* hexagonal LaSeF(10$\bar{1}$0) on a cubic PrN(100) substrate: r²SCAN+rVV10 work per unit area to separate the interface into two free surfaces 0.488 J m-2, shortest nearest-neighbour distance across the interface 2.39 angstrom, dipole potential step across the interface 0.251 eV
* tetragonal Cu$_{2}$ZnGeSe$_{4}$(101) on a cubic Li$_{2}$O(111) substrate: r²SCAN+rVV10 work per unit area to separate the interface into two free surfaces 0.335 J m-2, shortest nearest-neighbour distance across the interface 1.91 angstrom, dipole potential step across the interface 1.41 eV
* cubic Li$_{3}$Sb(100) on a cubic BaSnO$_{3}$(100) substrate: r²SCAN+rVV10 work per unit area to separate the interface into two free surfaces 2.08 J m-2, shortest nearest-neighbour distance across the interface 1.95 angstrom, dipole potential step across the interface -1.13 eV
* cubic Pb$_{2}$Y$_{2}$O$_{7}$ (space group Fd$\bar{3}$m, No. 227): r2SCAN meta-GGA net spin moment 0.00 Bohr magnetons per atom
* tetragonal CaO$_{2}$(001)/cubic SrTiO$_{3}$(110) stack: r²SCAN+rVV10 with HSE06 band edges valence band offset E$_{v}$(film) − E$_{v}$(substrate) -0.347 eV, conduction band offset E$_{c}$(film) − E$_{c}$(substrate) 1.43 eV
* orthorhombic Ta$_{3}$N$_{5}$(001)/tetragonal SnO$_{2}$(100) stack: r²SCAN+rVV10 with HSE06 band edges valence band offset E$_{v}$(film) − E$_{v}$(substrate) 2.71 eV, conduction band offset E$_{c}$(film) − E$_{c}$(substrate) 2.09 eV
* Ba3Pt on amorphous HfO2: r2SCAN meta-GGA (remark: a learned potential made the glass; this method failed a lab check: effective work function on HfO₂) effective work function 3.23 eV
* Au(001)/SrSnO$_{3}$(001) interface: r²SCAN+rVV10 metal–substrate distance 1.76 angstrom
* cubic LaAlO$_{3}$(110)/rhombohedral RbIO$_{3}$(11$\bar{2}$0) stack: r²SCAN+rVV10 with HSE06 band edges valence band offset E$_{v}$(film) − E$_{v}$(substrate) 0.664 eV, conduction band offset E$_{c}$(film) − E$_{c}$(substrate) 1.95 eV
* Cr(110)/SrO-terminated SrTiO$_{3}$(001) interface: r²SCAN+rVV10 metal–substrate distance 2.34 angstrom
* tetragonal Fe$_{2}$B(101) on a hexagonal YSF(10$\bar{1}$0) substrate: r²SCAN+rVV10 with HSE06 band edges (remark: this method failed a lab check: a barrier's change between two metals on one substrate) Schottky barrier height for electrons 0.866 eV, Schottky barrier height for holes 2.67 eV
* trigonal SnSe$_{2}$(0001) on a rhombohedral Ba$_{3}$V$_{2}$O$_{8}$(0001) substrate: r²SCAN+rVV10 work per unit area to separate the interface into two free surfaces 0.260 J m-2, shortest nearest-neighbour distance across the interface 3.46 angstrom, dipole potential step across the interface 0.743 eV
* orthorhombic TlF(100)/cubic CdO(100) stack: r²SCAN+rVV10 with HSE06 band edges valence band offset E$_{v}$(film) − E$_{v}$(substrate) -0.401 eV, conduction band offset E$_{c}$(film) − E$_{c}$(substrate) 2.22 eV
* Fm-3m NaF(100) on Fm-3m NaBr(100): r²SCAN+rVV10 work per unit area to separate the interface into two free surfaces 0.212 J m-2, shortest nearest-neighbour distance across the interface 2.61 angstrom, dipole potential step across the interface -0.379 eV
* cubic ZrN(100) on a cubic LaAlO$_{3}$(110) substrate: r²SCAN+rVV10 with HSE06 band edges (remark: this method failed a lab check: a barrier's change between two metals on one substrate) Schottky barrier height for electrons 0.230 eV, Schottky barrier height for holes 4.64 eV
* Ti5Si3 on CdS(0001): r²SCAN with HSE06 band edges (remark: this method failed a lab check: a barrier's change between two contacts on one III–V crystal; this method failed a lab check: a barrier's change between two nitrides or other such compounds on Si or Ge) Schottky barrier height for electrons -0.844 eV, Schottky barrier height for holes 3.01 eV